Computed values

We ran DD-r2SCAN on a defect pair of a hydrogen interstitial and a nitrogen interstitial (H_i–N_i) in baddeleyite-type HfO2 (total magnetic moment 1 μB for q = -1 and 0 μB for q = -2, metastable configuration at q = -2) (remark: one charge is never the lowest (negative U); the same atoms are lower as another defect; the host also self-traps holes; from an extrapolated curve; such barriers missed their lab check, and real ones can be far lower) and found that its classical hole capture barrier at charge -2 from the configuration coordinate diagram is 0.68 eV.
When a zero-bias MIM junction of FE ZrO2(001) (Pca2_1) with W(110) on both sides (8 cation planes thick, bcc W strained to fit the film, abrupt single-domain model, polarization counted from cubic fluorite, planes counted from the interface that the polarization points away from) is calculated with r2SCAN+rVV10 (remark: not checked against measurements), the average cation Bader charge in cation layer 7 is 2.67 e and the average cation Bader charge in cation layer 8 is 2.29 e.
We ran PBEsol ΔSCF on HSE06 geometries on a Hf atom (bonded to 7 O at 2.04 to 2.26 Å; 6.4 Å into the orthorhombic HfO2 from the interface) in a stack of o-HfO2(100) on a-Al2O3 (remark: atoms' shifts narrowly missed their lab check; one small model of the interface; the frozen core made Hf's shifts 21% too large in test molecules) and found that its Hf 4f binding energy minus its mean value inside the orthorhombic HfO2 is -0.09 eV, its initial-state part of the Hf 4f shift (relative to the mean line inside the orthorhombic HfO2) is -0.09 eV and its final-state (screening) part of the Hf 4f shift (relative to the mean line inside the orthorhombic HfO2) is 0.00 eV.
When a C atom (in C12H13Ru; bonded to 2 C and Ru, and to Ru of the surface) of reacted (benzene)(1,3-cyclohexadiene)ruthenium (split into C12H13Ru (on Ru) and H (on Ru)) on bare Ru(0001) (coverage 0.99 per nm²) is calculated with RPBE ΔSCF on r2SCAN+rVV10 geometries (remark: its lab check passed, but had no case like this; other products may be lower), the C 1s binding energy (referenced to the Fermi level, calibrated to one measured line) is 284.09 eV.
We ran DD-PBE0 on HSE06 geometries on the phosphorus vacancy (V_P) in GaP (charge +2, spin 1/2, about C3v symmetry, nucleus: Ga with 4 P at 2.35 to 2.39 Å, 3.66 Å from the atom with the most spin, mean of 3 alike) (remark: this charge is never the stable one; the isotropic part lacks core polarization) and found that its Fermi contact term for ⁶⁹Ga is 12.9 MHz and its ⁶⁹Ga anisotropic hyperfine parameter b (A∥ = a + 2b) is 1.47 MHz.
We ran scalar-relativistic CCSD(T) on the K–Nb pair (neutral atoms, isolated) (spin treatment: unrestricted, state: lowest found) (remark: less sure, as one determinant describes the pair poorly; unlike r2SCAN's) and found that its number of spin-up minus spin-down electrons with the atoms 2 Å apart is 4, its number of spin-up minus spin-down electrons with the atoms 2.2 Å apart is 4, its number of spin-up minus spin-down electrons with the atoms 2.4 Å apart is 4 and its number of spin-up minus spin-down electrons with the atoms 2.6 Å apart is 4.
When the Fe–Mo pair (neutral atoms, isolated) (head-on impact, CM-frame energies, lowest electronic state obtained) is calculated with scalar-relativistic ωB97M-V (remark: not checked against measurements), the minimum interatomic separation R_min in a collision at 1000 eV is 0.596 Å and the minimum interatomic separation R_min in a collision at 3000 eV is 0.4159 Å.
We ran DFT (r2SCAN) on an interstitial O2 molecule in amorphous In-Ga oxide (In:Ga = 3:1) (charge -2, as a peroxide ion, with O bonded to Ga at 1.91 Å, In at 2.41 Å, and O bonded to In at 2.21 Å, In at 2.24 Å) (remark: a learned potential made the glass) and found that its O–O bond length is 1.487 Å, its ω_max of the defect (harmonic, host fixed) is 864 1/cm and its average partial charge of that oxygen from Bader analysis is -0.71 e.
We ran DFT (LDA) on antipolar orthorhombic (Pbca) Hf0.5Zr0.5O2 with Ca on 3.12% of the cation sites and compensating vacancies on 1.56% of the O sites (clamped to the polar phase's (001) plane at -3% biaxial strain, in its own lowest orientation, one quasi-random Zr16Hf15CaO63 cell) (remark: not checked against measurements) and found that its pseudocubic lattice parameter, shortest axis is 4.851 Å, its median of the three pseudocubic lattice parameters is 5.043 Å and its longest pseudocubic lattice constant is 5.249 Å.
We ran binary-encounter-Bethe (BEB) theory on Hartree-Fock orbitals with an ωB97M-V threshold on gaseous GaH(OMe) (name: hydrido(methoxo)gallium) (remark: not checked against measurements) and found that its σ_ion (total, electron impact, 10 eV) is 0.241 Å², its σ_ion (total, electron impact, 12 eV) is 0.517 Å², its σ_ion (total, electron impact, 15 eV) is 1.30 Å², its σ_ion (total, electron impact, 20 eV) is 2.87 Å², its σ_ion (total, electron impact, 30 eV) is 5.20 Å² and its σ_ion (total, electron impact, 50 eV) is 7.22 Å².
We ran ωB97X-D3(BJ) on the abstraction reaction WCl6 + CH3 → WCl5 + CH3Cl in the gas phase and found that its q_W (Hirshfeld, product 1) is 0.51 e, its length of the newly formed C–Cl bond in the second product is 1.77 Å, its C–Cl Mayer bond order in the second product (new bond) is 0.97 and its q_Hirshfeld(C) in product 2 is -0.08 e.
We ran ωB97M-V//ωB97X-D3(BJ) on the gas-phase bond fission of PbCl4 yielding PbCl3 + Cl (remark: not checked against measurements) and found that its bond dissociation energy (BDE) at 0 K is 2.59 eV.
When the unimolecular gas-phase decomposition of Re(NH2) to Re + NH2 is calculated with PBE0-D3(BJ)//ωB97X-D3(BJ) (remark: not checked against measurements), the bond dissociation energy (BDE) at 0 K is 2.74 eV.
When scandium-doped wurtzite AlN (50% of cation sites) ((0001) film, equibiaxial strain -1%, one SQS realization (Al24Sc24N48), single polarization domain) is calculated with r2SCAN+rVV10 (remark: not checked against measurements), the d33,f (clamped film, out-of-plane) is 24.04 pm/V.
We ran ωB97M-V//ωB97X-D3(BJ) on the gas-phase ligand-exchange reaction SnCl2 + Si2H6 → SnHCl + SiH3SiH2Cl (remark: not checked against measurements) and found that its enthalpy barrier at 298 K with respect to the free reactants on the singlet potential energy surface is 72.9 kJ/mol.
We ran a collision-limit estimate on ωB97M(2)//PBE0-D3(BJ) with Lindemann falloff on the gas-phase reaction C2H4 → CH2CH + H (remark: not checked against measurements) and found that its lg(k_upper / s⁻¹) at 300 °C, 100 Pa of N2 is -27.0.
We ran HSE06-D3(BJ)//r2SCAN+rVV10 on the reaction N-[C2H6ClSi]* + MoCl5 → N-MoCl4* + [C2H6ClSi]Cl at a full inhibitor layer of dichlorodimethylsilane (bound by SiMe2Cl2 + H* → SiC2H6Cl* + HCl; 2.6 per nm²) on a-Si3N4 with 4.3 NH2/nm² and 4.3 NH/nm² (lateral cell area: 1.16 nm²) (remark: not checked against measurements; from a constrained structure, not a true saddle; its edge-sharing tetrahedra may be unusually reactive; one patch of a glass that a learned potential made; the slab has a lower form) and found that its energy of the transition state with respect to the separated reactants is 2.88 eV.
We ran PBEsol on r2SCAN+rVV10 geometries on a free-standing slab model of the anatase (I41/amd) TiO2 (112) surface containing 4 cation layers (adsorbate-free) (remark: not checked against measurements) and found that its surface formation energy (mean of both faces) is 0.87 J/m2 and its absolute value of the vacuum-level discontinuity across the film is 0.00 eV.
When a phosphorus interstitial (P_i) in cubic ScAl3 (Pm-3m, cubic) (p(PH3) = p(H2) = 1 bar, assuming no compound formation) is calculated with DFT (r2SCAN) (remark: not checked against measurements), the common logarithm of the equilibrium P-to-host atom ratio in solid solution at 100 °C is -23.5, the common logarithm of the equilibrium P-to-host atom ratio in solid solution at 400 °C is -12.6 and the common logarithm of the equilibrium P-to-host atom ratio in solid solution at 800 °C is -7.3.
When Gd/Ta co-substituted Pca2₁ Hf0.5Zr0.5O2 (Gd on 3.12% of cation sites, Ta on 3.12% of cation sites) (0 GPa, Hf15Zr15GdTaO64 quasirandom supercell, single configuration) is calculated with r2SCAN+rVV10 (remark: not checked against measurements), the average high-frequency dielectric constant ε∞ is 4.91.
When sodium at the gallium position (Na_Ga) in GaN (spin-polarized, total moment 1 μB at charge state -1 and 0 μB at charge state -2) is calculated with HISS + one-dimensional multiphonon theory with HSE06 coupling (remark: from an extrapolated curve; other routes probably dominate; such values missed their lab check badly, and real capture can be far faster), the direct MPE hole capture cross section at 300 K (initial charge -2) is 3.6e-16 cm².
We ran RPBE on Ta(110)-supported Bi5 cluster (no reaction with the surface) (remark: the same calculation in r2SCAN+rVV10 missed its lab check; a larger cell may hold a lower, longer shape) and found that its energy of the heaped or upright form less the flat-lying form is 4.52 eV.
We ran ωB97M-V without VV10//ωB97X-D3(BJ) on gaseous BCl2(OH) (name: dichloro(hydroxy)borane) and found that its dipole moment μ is 1.74 D.
When the Br–Rb pair (neutral atoms, isolated) (lowest potential curve found, separated-atom asymptote set to zero) is calculated with scalar-relativistic CCSD(T) (remark: not checked against measurements), the V(r = 1.2 Å) is 83.29 eV, the V(r = 1.3 Å) is 57.56 eV, the V(r = 1.4 Å) is 40.62 eV, the V(r = 1.5 Å) is 29.32 eV, the V(r = 1.6 Å) is 21.03 eV and the V(r = 1.8 Å) is 9.486 eV.